Simulation summary

compound & system & theory & remark & result \\
\hline
β-Si3N4(0001), surface coverage 6.0 NH2 nm⁻² and 6.0 NH nm⁻² & reaction N-H* + SiH3(NiPr2) → N-SiH3* + HNiPr2 (first ligand exchange), in-plane supercell area 1.50 nm² & transition-state theory on r2SCAN+rVV10 & this method missed its lab check on barriers & log10 of the rate constant of crossing the barrier in s⁻¹ (from the adsorbed state, 100 °C) -5.2; log10 of the rate constant of crossing the barrier in s⁻¹ (from the adsorbed state, 200 °C) -1.5; log10 of the rate constant of crossing the barrier in s⁻¹ (from the adsorbed state, 300 °C) 0.8; log10 of the rate constant of crossing the barrier in s⁻¹ (from the adsorbed state, 400 °C) 2.5 \\
the gas-phase ion-pair formation e⁻ + InHI → InI⁺ + H⁻ + e⁻ & - & ωB97M-V//ωB97X-D3(BJ) & not checked against measurements & thermochemical threshold energy at 0 K 8.90 eV \\